At the HSE06 on r2SCAN+rVV10 geometries level, V_O at the 180° (010) domain wall in orthorhombic Pca2_1 Hf₀.₅Zr₀.₅O₂ (with the tetragonal pattern kept and the polar layers in register, cations ordered in planes that alternate along c, at -1% biaxial strain across the polar axis, charge 0, defect at (0.25, 0.75, 0.25) of the non-polar parent's cell, 3-fold O site, one defect per 53 Å² of wall, wall moving with oxygen staying in its cation tetrahedron) (remark: not checked against measurements) shows an activation energy for motion of an equal area of pristine domain wall of 0.094 eV.